Within a collision-limit estimate on r2SCAN-D4//PBE0-D3(BJ), the gas-phase reaction S(NEtMe)2 → S(NEtMe) + NEtMe (remark: not checked against measurements) is found to have an upper-limit estimate of log10(k_∞ / s⁻¹) at T = 200 °C of 1.9, an upper-limit estimate of log10(k_∞ / s⁻¹) at T = 300 °C of 5.2 and an upper-limit estimate of log10(k_∞ / s⁻¹) at T = 400 °C of 7.4.

Within r2SCAN, La₃RuI₃ (P2₁/m, #11) (r2SCAN-relaxed structure, b < a < c) (remark: without dispersion, so weakly bound layers or chains may lie too far apart; its Fermi surface is small, so slight doping could change this greatly; it has a gap, or nearly one, in some functional, so may be no metal) is found to have a mean Fermi velocity v_F of 2.89 ×10⁵ m/s.

Within RPBE//rev-vdW-DF2, CCCC* on Al-terminated RuAl(100) (remark: the same calculation in rev-vdW-DF2 missed its lab check) is found to have a formation energy relative to CH₄(g) and H₂(g) of 8.75 eV.

Within r2SCAN on HSE06 geometries, substitutional antimony on the gallium site in wurtzite GaN (charge +1, spin 1/2, about C3v symmetry, nucleus: Sb with 4 N at 2.07 to 2.12 Å, part of the defect, 2.12 Å from the atom with the most spin) (remark: the isotropic part lacks core polarization; in a test radical the isotropic part was over 25% off the all-electron value) is found to have a ¹²¹Sb isotropic hyperfine parameter a of 9778 MHz and a ¹²¹Sb dipolar hyperfine coupling T (A∥ = a_iso + 2T) of -5.65 MHz.

Within scalar-relativistic r2SCAN, an isolated pair of neutral Br and Bi atoms (lowest electronic state found, the interaction energy over the bare nuclei's repulsion) (remark: not checked against measurements) is found to have a screening function at an interatomic distance of 0.8 Å of 0.0129, a screening function at an interatomic distance of 0.9 Å of 0.00896 and a screening function at an interatomic distance of 1 Å of 0.00630.

Within DD-RSH-CAM, substitutional iron on the gallium site in zinc-blende GaP (F4̄3m, #216) (remark: this method missed its lab check on levels) is found to have a zero-phonon line for electron capture in charge state 0 of 1.45 eV, a lattice relaxation energy for electron capture by the 0 charge state of 0.13 eV, a mean energy of the phonons coupled to electron capture by a center of charge 0 of 34 meV, a lower-bound Huang-Rhys factor for capture of an electron by the defect with charge 0 of 3.8, a classical barrier for nonradiative electron capture in the 0 charge state of 3.29 eV and a photoluminescence peak energy for radiative recombination of a conduction-band electron with the defect in charge state 0 of 1.32 eV.

Zn-decorated Σ11 (113)[11̄0] STGB of FCC Rh (solute concentration per unit boundary area: 1.19 nm⁻²) was studied in r2SCAN (remark: this method missed its lab check), where its impurity segregation energy at its preferred segregation site, relative to its preferred site in bulk rhodium (negative if bound) equals -0.13 eV.

N on O's site in amorphous InGaZnO4 of low density (5.53 g/cm³) (at an O site originally bonded to Zn at 2.07 Å, In at 2.09 Å, In at 2.15 Å, Zn at 2.17 Å) was studied in HSE06 (relaxed in HSE06) (remark: a learned potential made the glass; not checked against measurements, and a related check on crystals missed; the RPA puts such levels lower in energy; one site in one model), where its (−/+) charge transition level below the CBM equals 0.91 eV.

Within RPBE, a 5-atom Sb cluster on bare cubic TaN(100), distorted (unreacted with the surface) (remark: the same calculation in r2SCAN+rVV10 missed its lab check; a larger cell may hold a lower, longer shape; a soft, vacancy-free slab, unlike the real crystal) is found to have an energy of the heaped or upright form less the flat-lying form of 0.69 eV.

H_i point defect near the interface of a-Al₂O₃ on a-InGaZn₄O₇ (host a-Al₂O₃, depth from interface 1: 4.5 Å, bonded neighbors: 1 O at q = +1, 2 Al at q = -1) was studied in TASK (remark: one site in one model; shallow levels aren't counted), where its equilibrium charge state over the entire bandgap of amorphous InGaZn₄O₇ equals 1 e.

Within harmonic transition-state theory on RPBE//rev-vdW-DF2, SiHCl₃(ads) → SiCl₃(ads) + H(ads) on Si-terminated PtSi(011) (axes b < a < c) (remark: the reactant is unbound in this method, so this means little) is found to have a log10 of the forward rate coefficient in s⁻¹ at 200 °C of 9.1, a log10 of the forward rate coefficient in s⁻¹ at 300 °C of 9.6 and a log10 of the forward rate coefficient in s⁻¹ at 400 °C of 10.0.

Within RPBE on rev-vdW-DF2 geometries, one W atom on free-standing monolayer 1H-TaS2 with one S vacancy in the upper face (remark: the same calculation in r2SCAN+rVV10 missed its lab check) is found to have a maximum binding energy over all sites, relative to the free atom (positive = bound) of 5.05 eV, a relative energy of the permeation transition state (reference: isolated atom) of -2.94 eV, a most favourable site energy, adatom on the perfect sheet taken as zero of 0.00 eV and an energy change from an adatom on the pristine sheet to the transition state for crossing the sheet of 2.11 eV.

Within ωB97X-D3(BJ), gaseous SiCl3(NEtMe) (name: trichloro(ethylmethylamino)silane) is found to have a maximum Cl–Si–N valence angle of 113 degrees.

Within scalar-relativistic r2SCAN, the B + Zn system (two neutral atoms in free space) (lowest-energy state found, with respect to the isolated atoms) (remark: not checked against measurements) is found to have a V(r = 1.4 Å) of 3.769 eV, a V(r = 1.5 Å) of 2.092 eV, a V(r = 1.6 Å) of 1.065 eV, a V(r = 1.8 Å) of -0.195 eV and a V(r = 2 Å) of -0.648 eV.

Within a collision-limit estimate on ωB97M(2)//PBE0-D3(BJ), the gas-phase reaction FeI → Fe + I (remark: not checked against measurements; a ground state's spin is unsure) is found to have an upper-limit estimate of log10(k_∞ / s⁻¹) at T = 200 °C of -10.5, an upper-limit estimate of log10(k_∞ / s⁻¹) at T = 300 °C of -6.1 and an upper-limit estimate of log10(k_∞ / s⁻¹) at T = 400 °C of -3.0.

Within transition-state theory on r2SCAN+rVV10, (cyclopentadienyl)tris(dimethylamido)hafnium adsorbed on a full inhibitor layer of pyridine (bound by pyridine → pyridine*; 2.5 per nm²) on clean ruthenium (0001) surface (at a gas pressure of 10 Pa, in a 1.57 nm² simulation cell) (remark: not checked against measurements; with estimated vibrations) is found to have a base-10 logarithm of the equilibrium fractional coverage of the intact adsorbate at 250 °C, without reactions of -6.5.

Within PBEsol at r2SCAN's lattice, substitutional silicon on the yttrium site in cubic Y₂O₃ (charge state +1, C2 symmetry) is found to have a mean separation of the defect's silicon atom from 4 neighbouring oxygen atoms of 1.702 Å.

Within PBEsol, Ni2SnP (Pnma) (r2SCAN structure, axes b < c < a) is found to have a ballistic conductance per unit area across the (111) plane of 0.578 ×10¹⁵ S/m².

an isolated pair of neutral Zn and Os atoms (lowest electronic state found, spin-unrestricted) was studied in scalar-relativistic ωB97M-V (remark: unlike r2SCAN's), where its excess of α over β electrons at an interatomic distance of 1.4 Å equals 0.00 and its excess of α over β electrons at an interatomic distance of 1.8 Å equals 2.

gaseous RuS2 (name: ruthenium disulfide) was studied in ωB97M-V//ωB97X-D3(BJ) (remark: a ground state's spin is unsure), where its negative-ion energy change on relaxing from the neutral's geometry equals -0.20 eV.

tetragonal (P42/nmc) Hf0.5Zr0.5O2 with Al on 12.5% of the cation sites, Ge on 6.25% of the cation sites and compensating vacancies on 3.12% of the O sites (stress-free, one quasi-random Hf13Zr13Al4Ge2O62 cell) was studied in PBEsol (remark: the same calculation in r2SCAN+rVV10 missed its lab check; the tetragonal cell is distorted, and is tetragonal only on average), where its mean static dielectric constant at fixed strain equals 26.0, its smallest principal component of the clamped static dielectric tensor equals 20.7, its intermediate principal static dielectric constant at constant strain equals 25.7 and its ε_max^S (static, largest principal value) equals 31.5.

Within transition-state theory on PBE0-D3(BJ), the gas-phase reaction SiH2(NMe2)2 + NH3 → SiH2(NH2)(NMe2) + HNMe2 (remark: not checked against measurements; the barrier from the reactants' complex may be much higher) is found to have a decadic logarithm of the rate per molecule (s⁻¹) at T = 200 °C with 100 Pa of the co-reactant of -8.9, a decadic logarithm of the rate per molecule (s⁻¹) at T = 300 °C with 100 Pa of the co-reactant of -7.0 and a decadic logarithm of the rate per molecule (s⁻¹) at T = 400 °C with 100 Pa of the co-reactant of -5.7.

Within ωB97M-V//r2SCAN+rVV10, the reaction PH3(g) → PH2* + H* (dissociative adsorption; PH2 goes to the Al atom and H to the As atom) at two bonded surface atoms (bare Al and bare As) on clean AlAs (110) (1.36 nm² slab cell) (remark: r2SCAN+rVV10 missed its lab check on barriers) is found to have an E_a (relative to the adsorbed state) of 1.68 eV, a TS energy vs. separated reactants of 0.71 eV and a reverse activation barrier E_a(rev) of 1.35 eV.

An O atom (bonded to 1 Ga and 3 Zn at 1.88 to 2.15 Å) in amorphous In-Ga-Zn oxide (In:Ga:Zn = 1:1:2) (defect-free, quenched sample 4) was studied in LAK on r2SCAN geometries (remark: such values missed their lab check; a learned potential made the glass), where its ¹⁷O QCC (C_Q) equals 2.50 MHz.

the first intermediate in the aqueous cleavage of the Si-O bond of SiF3-OSi(OH)F2 (a cluster model of SiO2) by F⁻ (3 further explicit waters, etchant at 1 mol/L, associative path; at this point: adduct) was studied in B3LYP-D4/C-PCM, where its silicon–oxygen separation along the bond to the leaving group equals 1.670 Å.

the aqueous cleavage of the Si-Si bond of Si(GeH3)(SiH3)(OH)-SiH3 (a cluster model of SiGe) by HF2⁻ (3 further explicit waters, etchant at 1 mol/L, associative path) was studied in ωB97M-V/SMD//B3LYP-D4 (remark: this method missed its lab check; no saddle was found, so a constrained structure stands in for it), where its E_el(TS2, Si–Si breaking) − E_el(separated reactants) equals 7.6 kJ mol⁻¹.

The reaction C6H11O* + H* → C6H12O at a full inhibitor layer of 3-hexyne (bound by hexyne + H* → C6H11*; 2.7 per nm²) on a-TiO₂ (4.1 OH/nm²) (lateral cell area: 1.46 nm²) was studied in transition-state theory on HSE06-D3(BJ)//r2SCAN+rVV10 (remark: r2SCAN+rVV10 missed its lab check on layers' densities and losses; one patch of a glass that a learned potential made; the loss may only thin the layer), where its log10 of the net rate per site in s⁻¹ at 150 °C, ignoring competing reactions equals -6.5, its log10 of the net rate per site in s⁻¹ at 250 °C, ignoring competing reactions equals -1.6, its log10 of the net rate per site in s⁻¹ at 350 °C, ignoring competing reactions equals 1.7 and its log10 of the net rate per site in s⁻¹ at 450 °C, ignoring competing reactions equals 4.1.

B1-phase Al₀.₇₅Sc₀.₂₅N with Ge occupying 12.5% of the cation sites and 4.17% of the cation sites vacant for charge compensation (stress-free, Al₂₈Sc₁₂Ge₆N₄₈ SQS supercell, one configuration) was studied in HSE06 on r2SCAN+rVV10 geometries (remark: this method missed its lab check), where its calculated band gap (counting any defect levels) equals 3.13 eV.

F at a vacancy trap on the Si sublattice of TaSi₂ (P6₂22, #180) (F coordinated by 1 Si and 1 Ta) was studied in PBEsol on rescaled r2SCAN geometries (remark: not checked against measurements), where its E_b of interstitial F to the vacancy (no ZPE, E_b > 0 for attraction) equals 2.77 eV and its energy released when the vacancy captures an interstitial F atom (positive if exothermic, with r²SCAN zero-point correction) equals 2.79 eV.

Within PBEsol on HSE06 geometries, a carbon–vacancy defect pair (C(Al)–V(Al)) in alpha-Al₂O₃ (charge -1, spin 1/2, about C1 symmetry, nucleus: Al with 6 O at 1.83 to 1.98 Å, 1.93 Å from the atom with the most spin) (remark: the isotropic part lacks core polarization) is found to have an a_iso(²⁷Al) of -13.0 MHz and a ²⁷Al anisotropic hyperfine constant b (A∥ = a + 2b) of 0.97 MHz.

Within CCSD(T)//ωB97X-D3(BJ), gas-phase dissociative attachment (e + Si(SiH₃)F₃ → SiH₃⁻ + SiF₃) (remark: not checked against measurements) is found to have a thermochemical reaction threshold ΔE(0 K) of 2.18 eV.

an isolated MgO(110) slab of 10 cation planes built from the B1 (Fm-3m) phase (2×2 cell of area 50 Å², 2 O added to each side in a peroxo configuration) was studied in r2SCAN+rVV10 (remark: not checked against measurements), where its ⟨q_Bader⟩ of cations in cation layer 1 (surface layer = 1, average of both faces) equals 1.66 e, its ⟨q_Bader⟩ of cations in cation layer 2 (surface layer = 1, average of both faces) equals 1.67 e, its ⟨q_Bader⟩ of cations in cation layer 3 (surface layer = 1, average of both faces) equals 1.67 e, its ⟨q_Bader⟩ of cations in cation layer 4 (surface layer = 1, average of both faces) equals 1.67 e and its ⟨q_Bader⟩ of cations in cation layer 5 (surface layer = 1, average of both faces) equals 1.67 e.